Calculated properties

| crystal | space group | case | theory | mean electron mass [m_e] |
|---|---|---|---|---|
| AsGaCl6 | R-3, rhombohedral | - | GLLB-SC | 0.82 |
| SrZrN2 | I-42d, tetragonal | at 4.5 GPa | DFT-PBEsol | 0.66 |
| Zn3Al2Se6 | R3 | - | DFT-PBEsol | 0.14 |
| C50H48N6Se2 | P-1 | - | r2SCAN+D3(BJ) | 2.57 |
| Bi2VAsO8 | I-4, tetragonal | - | DFT (r2SCAN) | 2.24 |
| LaTaO4 | Pbca, orthorhombic | +1.2% biaxial strain in the (001) plane | hybrid DFT (HSE06) | 0.59 |
| Na4SO5 | I4, tetragonal | - | DFT-PBEsol | 0.52 |
| Ga2AlB2N5 | R3m, rhombohedral | at 6 GPa | vdW-DF3-opt2 | 0.43 |